First-principles data

Crystal, System, Method, Remark, Mean static electronic polarizability ⟨α⟩ [Å³]
gaseous Sc(MeCp)3, name: tris(methylcyclopentadienyl)scandium, ωB97M-V without VV10//ωB97X-D3(BJ), not checked against measurements, 33.1
gaseous WH2F4, name: tetrafluorodihydridotungsten, ωB97M-V without VV10//ωB97X-D3(BJ), not checked against measurements, 6.78
gaseous LaMe, name: methyllanthanum, ωB97M-V without VV10//ωB97X-D3(BJ), not checked against measurements, 29.4
gaseous ICl2, name: iodine dichloride, ωB97M-V without VV10//ωB97X-D3(BJ), not checked against measurements, 11.6
gaseous GaFBr2, name: dibromofluorogallium, ωB97M-V without VV10//ωB97X-D3(BJ), not checked against measurements, 10.3
gaseous GaHMeCl, name: chlorohydrido(methyl)gallium, ωB97M-V without VV10//ωB97X-D3(BJ), not checked against measurements, 8.40
gaseous GeH3(tBu), name: (tert-butyl)germane, ωB97M-V without VV10//ωB97X-D3(BJ), not checked against measurements, 12.6
gaseous RuH(CO)4, name: tetracarbonylhydridoruthenium, ωB97M-V without VV10//ωB97X-D3(BJ), not checked against measurements, 14.7
gaseous HfMe(NMe2), name: (dimethylamido)(methyl)hafnium, ωB97M-V without VV10//ωB97X-D3(BJ), not checked against measurements; the spin-orbit correction may lower a closed shell slightly too much, 19.0
gaseous Ge(OH)(OtBu), name: (tert-butoxo)(hydroxo)germanium, ωB97M-V without VV10//ωB97X-D3(BJ), not checked against measurements, 13.4
gaseous In(vinyl)3, name: trivinylindium, ωB97M-V without VV10//ωB97X-D3(BJ), not checked against measurements, 16.8
gaseous SnOBr, name: bromooxotin, ωB97M-V without VV10//ωB97X-D3(BJ), not checked against measurements, 10.1
gaseous RuCp, name: (cyclopentadienyl)ruthenium, ωB97M-V without VV10//ωB97X-D3(BJ), not checked against measurements, 13.5
gaseous RuF(CO), name: carbonylfluororuthenium, ωB97M-V without VV10//ωB97X-D3(BJ), not checked against measurements, 7.62
gaseous GeH2(vinyl), name: dihydrido(vinyl)germanium, ωB97M-V without VV10//ωB97X-D3(BJ), not checked against measurements, 9.35
gaseous GeCl(OMe), name: chloro(methoxo)germanium, ωB97M-V without VV10//ωB97X-D3(BJ), not checked against measurements, 9.35